Computed values

## TaPt9In2 (P4/mmm), neutral In vacancy, In-rich
DFT (r2SCAN) results
remark: ends as Ta on In's site beside a vacancy of Ta
ΔM_net: 0.0 μ_B

## Ru2Y2O7 (Fd-3m), neutral ruthenium monovacancy, at the Ru-rich extreme
DFT (r2SCAN) results
remark: ends as Y on Ru's site beside a vacancy of Y
ΔM_net: 2 μ_B

## VNbP (Pnma), neutral niobium monovacancy, at the Nb-rich extreme
DFT (r2SCAN) results
remark: ends as V on Nb's site beside a vacancy of V
ΔM_net: 0.0 μ_B